Computed values

Q: What does rev-vdW-DF2 give for N(ads) on the (Si,Ti)-terminated (210) face of TiSi (axes b < c < a, 1.0 N atoms/nm², most stable site)?
A: The largest displacement of a host atom is 0.18 Å and the strain energy of the host lattice is 0.30 eV.

Task: estimate the rev-vdW-DF2 result for the transition state for diffusion of F into the Ru/Si-terminated CsCl-type RuSi(110) surface (1.4 F atoms/nm², between its most stable site on the surface and that up to 2.15 Å deep) (remark: the saddle leads to a state with a displaced host atom).
Answer: largest displacement of a host atom 1.32 Å and strain energy of the host lattice 3.75 eV

Task: estimate the rev-vdW-DF2 result for interstitial N in the subsurface of Si-terminated NbSi2(10-12) (5 N* per cell, areal density 4.9 nm⁻², weakest-binding one moved to its minimum-energy site 2.15–4.3 Å under the surface, other N* staying adsorbed).
Answer: largest displacement of a host atom (in the cell, from all its N atoms together) 1.07 Å and strain energy of the host lattice (in the cell, from all its N atoms together) 3.40 eV

Task: estimate the rev-vdW-DF2 result for N at a subsurface interstitial site of the Ni/Si-terminated NiSi(010) surface (b < a < c setting, least strongly bound N of an adlayer of 10.4 nm⁻² (6/cell), others kept on the surface, lowest-energy subsurface site ≤ 2.15 Å deep) (remark: a host atom moved far off its site; metastable, as a structure with a displaced host atom lies lower).
Answer: largest displacement of a host atom (in the cell, from all its N atoms together) 1.31 Å and strain energy of the host lattice (in the cell, from all its N atoms together) 4.62 eV